Computed values

Crystal	Symmetry	Case	experimental value	Theory	Result
C15 Rh2Sr	-	-	a = 7.706 Å (C15), density 8.605 g/cm³ (Cu2Mg type (C15))	PBEsol	lattice constant a 7.627 Å; density 8.787 g/cm³; mean distance to the nearest neighbour 2.852 Å
ordered Zr0.5Hf0.5O2	P4/mmm	at 10 GPa	-	PBEsol	lattice constant a 3.531 Å; lattice constant c 4.994 Å; density 8.898 g/cm³; mean distance to the nearest neighbour 2.160 Å; shortest distance from Zr to its first shell of neighbours 2.166 Å; longest distance from Zr to its first shell of neighbours 2.166 Å
InLi2Si	P6_3/mmc	at 2 GPa	-	PBEsol	lattice constant a 4.423 Å; lattice constant c 8.776 Å; density 3.503 g/cm³; mean distance to the nearest neighbour 2.724 Å
Co25ZrY4	Cmmm	-	-	PBE	lattice constant a 4.879 Å; lattice constant b 42.38 Å; lattice constant c 3.949 Å